Within HSE06 on r²SCAN geometries, a Ga atom (bonded to 4 O; 3.65 Å from the defect) at interstitial H (charge -1; as H on metal; nearest metals Zn at 1.7 Å, Zn at 1.8 Å, Zn at 3.5 Å, Ga at 3.6 Å and In at 3.7 Å) in low-density a-InGaZnO₄ (ρ = 5.24 g/cm³) (remark: such values missed their lab check; a learned potential made the glass; usually not the lowest form at this charge; includes a lasting rearrangement of the glass) is found to have a quadrupole coupling C_Q of ⁷¹Ga of 10.3 MHz.
A Ga atom (bonded to 4 O; to 5 O without the defect; 3.60 Å from the defect) at interstitial H (charge -1; as a hydroxyl; nearest metals Zn at 2.5 Å, Zn at 2.5 Å, Zn at 2.5 Å, Ga at 3.2 Å and Ga at 3.2 Å) in amorphous indium gallium zinc oxide with an atomic ratio of In:Ga:Zn = 1:2:1 was studied in HSE06 on r²SCAN geometries (remark: such values missed their lab check; a learned potential made the glass; metals trap two of the electrons, and in HSE06 such forms are almost never as stable as charge +1; includes a lasting rearrangement of the glass), where its quadrupole coupling C_Q of ⁷¹Ga equals 23.6 MHz.
Within HSE06 on r²SCAN geometries, a Ga atom (with a share of the trapped electrons; neighbours O at 1.91, 2.03, 2.05 and 2.11 Å; nearest metal Ga at 2.41 Å; 4.09 Å from the defect) at interstitial H (charge -1; as a hydroxyl; nearest metals Ga at 2.5 Å, Ga at 2.6 Å, Ga at 2.6 Å, Ga at 2.7 Å and Ga at 3.0 Å) in amorphous form of Ga₂O₃ (remark: such values missed their lab check; a learned potential made the glass; metals trap two of the electrons, and in HSE06 such forms are almost never as stable as charge +1) is found to have a quadrupole coupling C_Q of ⁷¹Ga of -24.5 MHz and a field-gradient asymmetry η of 0.23.
A Ga atom (bonded to 6 O; 2.97 Å from the defect) at interstitial H (charge -1; as a hydroxyl; nearest metals Ga at 2.5 Å, In at 2.6 Å, Ga at 2.7 Å, Ga at 3.0 Å and Ga at 3.1 Å) in amorphous In-Ga-O with In:Ga = 1:5 was studied in r²SCAN (remark: such values missed their lab check; a learned potential made the glass; metals trap two of the electrons, and in HSE06 such forms are almost never as stable as charge +1), where its quadrupole coupling C_Q of ⁷¹Ga equals -9.1 MHz and its field-gradient asymmetry η equals 0.70.